Calculations on a Si atom (bonded to 3 C and Cl) of intact adsorbed SiMe3Cl on adsorbate-free 4H-SiC(11-20) surface (coverage 0.93 × 10¹⁴ cm⁻²) with r2SCAN ΔSCF on r2SCAN+rVV10 geometries (remark: its lab check passed, but had no case like this; at best metastable, as a reacted form is lower) yield an initial-state term of ΔE_B(Si 2p3/2) relative to the substrate line of 0.70 eV.